r2SCAN+rVV10 gives CuMg2InSe4 (Cm, no. 8) a ρ of 4.48 g/cm^3, an energy relative to competing phases of 45 meV per atom and an E_coh of 3.61 eV atom⁻¹.
r2SCAN predicts that Nb2Be17 (R-3m, no. 166) has a ρ of 3.35 g/cm^3, an energy relative to competing phases of -34 meV per atom, an E_coh of 4.29 eV atom⁻¹ and a density of states at the Fermi level of 0.20 per eV per atom. Experimentally, it has a density of 3.23 g/cm³ (hR19).
HSE06 predicts that Mg2PN3 (Cmc2_1, no. 36) has a theoretical smallest direct gap of 5.80 eV.
r2SCAN gives Ca17AgMo5TcO36 (P1, no. 1) a ρ of 3.90 g/cm^3, an energy relative to competing phases of 14 meV per atom and an E_coh of 5.69 eV atom⁻¹.